First-principles data

AgAuO2 in C2/m / r²SCAN+rVV10 / electric field gradient Vzz at Ag: 14.0 ×10²¹ V/m² / electric field gradient Vzz at Au: -9.49 ×10²¹ V/m² / gold electric field gradient (EFG) asymmetry parameter: 0.25 / magnitude of e²qQ/h at the Au site: 126 MHz / highest nuclear quadrupole resonance frequency of gold: 63.4 MHz
AgCu2SbSe4 in I-42m, electrons / HSE06 with spin–orbit coupling / Seebeck coefficient S at room temperature and doping concentration 1e+18 cm⁻³: -157 μV K⁻¹ / Seebeck coefficient S at room temperature and doping concentration 1e+19 cm⁻³: -68 μV K⁻¹ / Seebeck coefficient S at room temperature and doping concentration 1e+20 cm⁻³: -64 μV K⁻¹
monoclinic MgCu2Te3 in P21/m / r²SCAN+rVV10 / fraction of daylight transmitted by a 10-nm-thick film: 62 %
a-(Al0.72La0.28)2O3 / r²SCAN+U with HSE06's shift (remark: a learned potential made the glass) / computed Tauc gap: 5.715 eV / refractive index n at λ = 633 nm: 1.803
ZrO2(001) [P42/nmc] on top of Bi2O2Te(112) [I4/mmm] / r²SCAN+rVV10 with HSE06 band edges / conduction band offset Ec(film) − Ec(substrate): 1.64 eV
beta-FeTiH in Pmma / r²SCAN with spin–orbit coupling / Ti orbital magnetic moment (spin quantization axis along b): -0.018 Bohr magnetons / Fe orbital magnetic moment (spin quantization axis along b): 0.034 Bohr magnetons / μ_orb of Ti (spins ∥ a): -0.017 Bohr magnetons / μ_orb of Fe (spins ∥ a): 0.037 Bohr magnetons
HP2-SiS2 in P21/c, holes / HSE06 with spin–orbit coupling / maximum power factor divided by relaxation time at room temperature: 8.1 ×10¹⁰ W/(m K² s) / maximum power factor divided by relaxation time at 600 K: 10 ×10¹⁰ W/(m K² s) / maximum power factor divided by relaxation time at 900 K: 13 ×10¹⁰ W/(m K² s)
Ti0.9Ca0.1O1.9 on a GaN substrate / r2SCAN meta-GGA (remark: a learned potential made the glass) / gate insulator density ρ_ins: 3.229 g/cm3 / electronic contribution to the insulator's dielectric constant: 4.357